[optPBE-vdW] monoclinic Al1 Ga6 In1 S2 Te6 (space group Cm, #8) (remark: doubtful: it includes the strain energy of another functional's geometry): E_mix (ref. InGa3Te3S and AlGa3Te3S, both P3m1) = -9.130 meV/atom